Computed values

At the DFT (r2SCAN) level, a neutral H interstitial in Ti6Co5 (Cmmm) (33-atom cell, Ti-rich) (remark: doubtful: it includes the strain energy of another functional's geometry) shows a formation energy of -2.41 eV.
According to DFT (LDA), a neutral O vacancy (site 1 of 2) in CdIn2SnO6 (R3) (30-atom cell, from the pure elements) (remark: doubtful: it includes the strain energy of another functional's geometry) has a formation energy of 3.97 eV.
According to mBEEF, N_i^{0} in SrIr2Si2 (No. 139) (25-atom supercell, elemental reference states) (remark: doubtful: it includes the strain energy of another functional's geometry) has a formation energy of -1.87 eV.
At the DFT (r2SCAN) level, Cu_Nb^{0} in NbPd6Cu (No. 123) (32-atom supercell, elemental reference states) shows a formation energy of 2.06 eV.
At the optB86b-vdW level, a neutral S vacancy (site 3 of 5) in TiSn3S5Se3 (P1) (24-atom cell, from the pure elements) (remark: doubtful: it includes the strain energy of another functional's geometry) shows a formation energy of 1.65 eV.
At the MACE-MPA-0 (machine-learned potential) level, a neutral P vacancy in BaZn3P3 (Pm-3n) (28-atom cell, from the pure elements) shows a formation energy of 0.67 eV.
According to hybrid DFT (HSE06), Hf_Rh^{0} in Hf2Rh (No. 227) (24-atom host supercell, Rh-rich regime) (remark: doubtful: it includes the strain energy of another functional's geometry) has a formation energy of 3.67 eV.
At the optPBE-vdW level, V_In^{0} (6-fold site) in In3Ga3S8 (No. 44) (28-atom supercell, elemental reference states) (remark: doubtful: it includes the strain energy of another functional's geometry) shows a formation energy of 0.05 eV.
According to DFT (r2SCAN), V_O^{0} (next to 2 Cr and 1 Ge) in CrGeO4 (No. 109) (36-atom supercell, elemental reference states) has a formation energy of 2.84 eV.
At the DFT (r2SCAN) level, Ni_P^{0} in MnNi5P (No. 123) (28-atom supercell, elemental reference states) shows a formation energy of 3.73 eV.
At the DFT (LDA) level, V_Tl^{0} (3-fold site) in Tl2CuAsO4 (No. 4) (32-atom supercell, elemental reference states) (remark: doubtful: it includes the strain energy of another functional's geometry) shows a formation energy of 2.02 eV.
At the DFT (PBEsol) level, V_Se^{0} (site 2 of 3) in a sheet of HfSeTe (27-atom supercell, elemental reference states) shows a formation energy of 3.34 eV.